DFT results

Task: estimate the HISS result for a Si vacancy near the SiO₂ interface on both polar faces of 4H-SiC (model 4) (in 4H-SiC, 1.3 Å from C-face SiO₂/4H-SiC(0001̄) interface 2, site coordinated by 4 C) (remark: one site in one model; one charge is only metastable; the same calculation in HSE06 missed its lab check).
Answer: -3/-4 CTL referenced to the 4H-SiC VBM 5.00 eV